Simulation summary

Calculations on an extra Ti atom in amorphous LaAlO3 (charge +1, mean over cells' lowest sites) with DFT-r2SCAN (remark: this method missed its lab check; a learned potential made the glass; charge or spin leaves the guest in some cells) yield a separation of the titanium atom from its closest neighbor of 1.97 angstrom.

Calculations on titanium replacing aluminum at the 60-degree (1/2)⟨110⟩ dislocation in Al (Fm-3m, #225) (b = 1/2⟨110⟩, line direction ⟨110⟩, slip plane (111), defect spacing of 8.5 Å along the line) with DFT-PBEsol yield a shortest interatomic distance to Ti at the core of 2.69 angstrom, a Löwdin atomic charge of Ti at the dislocation core of 0.46 e, a lowest-energy site to core center distance of 1.0 angstrom and an excess Voronoi volume of its most stable site in the clean dislocation core of -1.8 %.